First-principles data

## cubic Sr6N2BiSb in Fm-3m, no. 225, neutral Kr_{i}, 30-atom host supercell
PBEsol results
calculated electronic gap between occupied and empty levels: 0.000 eV

## Sr4MoVO8 in Cmmm, neutral Sr vacancy (site 2 of 2), 28-atom cell
WC results
remark: doubtful
spin polarization around the Fermi energy: 54.11 %
net spin magnetisation per cell: 2.455 Bohr magnetons

## MgV2O4 in I41/amd
r²SCAN results
unit-cell parameter a: 5.854 angstrom
unit-cell edge length c: 8.577 angstrom

## tetragonal HfScP2 in I41/amd, no. 141, Mo_{Hf}, 1-in-8 replacement
PET-OMat-S (machine-learned potential) results
substitution energy: 2.71 eV